Calculated properties

A sheet of Bi4Sb2Te9 (C2/m) (1 layer) was studied in HSE06, where its conduction band minimum below the vacuum level equals 4.32 eV.
fcc Co(001) (5.2 Å thin film) was studied in PBE, where its total magnetic moment per atom equals 1.77 μ_B/atom.
Cl₁₀CsKSn₄ (No. 97) was studied in PET-OMAD-S (machine-learned potential), where its Hill-averaged shear modulus GH equals 6.10 GPa, its E_Hill equals 15.85 GPa, its highest phonon frequency at q = 0 for the cell used in the calculation equals 239.5 cm-1, its polycrystalline Poisson's ratio ν (Hill average) equals 0.300, its longitudinal sound speed in the polycrystalline material equals 2.400 km s⁻¹ and its polycrystalline transverse sound velocity equals 1.283 km s⁻¹.
A sheet of NbSe2 (P63/mmc) (3 layers) was studied in LDA, where its D(E) averaged from about 0.2 eV below to about 0.2 eV above EF equals 0.901 states/eV per atom.
Within PBE, Li2HOI (Pnma) is found to have a theoretical band-gap energy of 4.34 eV.
Within PBEsol, Fe₃Mn(112̄0) (No. 187) (4.9 Å thin film) (remark: doubtful: the cells may differ in a second way, such as a distortion that only some of them made, so their differences needn't come from the stated change) is found to have an avg. NN distance rNN of 2.308 Å, a slab thickness d between the centres of the outermost atoms of 3.479 Å and a minimum atomic pair distance r_min of 2.303 Å.
Zr_Lu in rock-salt LuSe (on 1 of 16 sublattice sites) was studied in PBE, where its D(E) averaged from about 0.4 eV below to about 0.4 eV above EF equals 0.519 states/eV per atom.
AsNbP₅Ta₃V₂ (No. 8) was studied in PBE (remark: doubtful: it includes the strain energy of another functional's geometry), where its enthalpy of formation equals -0.84 eV per atom.
AgGaSeTe(010) (No. 9) (12.9 Å thin film) was studied in PBEsol, where its conduction band minimum below the vacuum level equals 4.24 eV.
Within PET-OMat-S (machine-learned potential), CHf₅P₄ (No. 87) is found to have an incompressibility of 142 GPa.
V_Te× in a sheet of SeTeW (36-atom simulation cell) was studied in r²SCAN (remark: doubtful), where its ionisation energy equals 5.52 eV.
Within r²SCAN, Ga_In (site 2 of 2) in Al₃CuIn₂O₈ (No. 1) (on 1 of 4 sublattice sites) (remark: doubtful: it includes the strain energy of another functional's geometry) is found to have a substitution energy of -0.65 eV.
CdMgTe₂(112̄0) (No. 160) (4.6 Å thin film) was studied in PBE, where its surface formation energy equals 0.22 J m-2.
Within PW91, C₂SiTi(112̄0) (No. 156) (4.9 Å thin film) (remark: doubtful: it includes the strain energy of another functional's geometry) is found to have a surface formation energy of 2.02 J m-2.
A (010) film of CoFe (about 12 Å thick ({110} on the underlying cubic axes), with Mn for the outermost Fe) was studied in PBE, where its total magnetic moment per atom equals 2.24 μ_B/atom.
Within WC, rock-salt InN(001) (9.3 Å thin film) is found to have a D(E) averaged from about 0.2 eV below to about 0.2 eV above EF of 0.179 states/eV per atom.
Ni3PdPt2Si3 (Amm2) was studied in WC (remark: doubtful: it includes the strain energy of another functional's geometry), where its ΔE_mix vs. Amm2 Pd₄Pt₂Si₃ and Amm2 Ni₄Pt₂Si₃ equals 53.47 meV per atom.
Within Stillinger-Weber (force field), Hg₄SeTe₃ (No. 8) is found to have an incompressibility of 44 GPa.
Within MEAM (force field), CoCu₃ (No. 15) is found to have a lowest optical phonon frequency at Γ (imaginary shown as negative) of 122.7 cm-1.
Within PBEsol, a film with its surfaces parallel to the (111) planes of Pd (around 13 angstroms thick, outermost palladium swapped out for gold) is found to have a theoretical band-gap energy of 0.00 eV.
Within PBE, Au₂Ba (No. 191) (remark: doubtful) is found to have a D(E) averaged from about 0.2 eV below to about 0.2 eV above EF of 0.312 states/eV per atom.
Within PBE+D3(BJ), an atomically thin sheet of O₅TaV (No. 11) (2L) is found to have a theoretical min. direct gap of 2.116 eV.
Within PBEsol, H₄NaO₅P (No. 11) is found to have a theoretical band-gap energy of 5.41 eV.
Within PBEsol, In_Ge in rutile GeO₂ (No. 136) (on 1 of 8 sublattice sites) is found to have a cell parameter a of 4.503 Å, a lattice constant c of 2.935 Å, a doped-site bond distance d_avg, averaged over the 6 nearest neighbours of 2.082 Å and a ΔV/V (per-atom volumes) of 5.238 %.
Within PBE, NbP₂Ta(010) (No. 44) (5.0 Å thin film) is found to have a work function of 4.73 eV.
A neutral V interstitial in Sr3VRuO7 (I4mm) (24-atom cell, from the pure elements) was studied in PBE, where its ΔEf equals 4.08 eV.
Within PBE, Mo_Al× (site 2 of 5) in Al₁₀MoW (No. 149) (36-atom cell, chemical potentials of the pure elements) is found to have a ΔEf of 0.59 eV.
Within PET-OMAD-S (machine-learned potential), In_Al× in AlAsIn₂Sb₂ (No. 156) (24-atom cell, chemical potentials of the pure elements) is found to have a ΔEf of 0.21 eV.
Sn_As in AlAsGa₂P₂ (No. 156) (on 1 of 4 sublattice sites) was studied in PBEsol (remark: doubtful: the moment doesn't fit the electron count, so bands are partly filled on this k-mesh), where its net spin magnetic moment per cell equals 0.553 μB and its maximum atom-resolved spin moment equals 0.139 μB.
Within PBEsol, V_Si× (site 4 of 5) in CGeSi₅Sn (No. 1) (32-atom simulation cell) is found to have a D(E) averaged from about 0.4 eV below to about 0.4 eV above EF of 0.194 states/eV per atom.
A neutral S-on-Mo antisite (next to 2 S and 4 Se) in WMo3S6Se2 (Pmm2) (24-atom cell, from the pure elements) was studied in PET-MAD-S 1.6+D3(BJ) (machine-learned potential), where its ΔEf equals 5.48 eV.
N₂WZr (No. 187) was studied in SevenNet-l3i5 (machine-learned potential), where its volume per atom equals 13.2 A^3/atom.